Computed values

We ran LAK on r²SCAN geometries on a Zn atom (bonded to 3 O; to 4 O without the defect; 1.83 Å from the defect) at an O vacancy (charge 0; the missing O was bonded to 1 In, 1 Ga and 1 Zn; nearest metals In at 1.6 Å, Ga at 1.7 Å, Zn at 1.8 Å, In at 3.7 Å and Zn at 4.0 Å) in low-density amorphous InGaZnO₄ (4.75 g/cm³) (remark: such values missed their lab check; a learned potential made the glass) and found that its quadrupole coupling C_Q of ⁶⁷Zn is -17.9 MHz.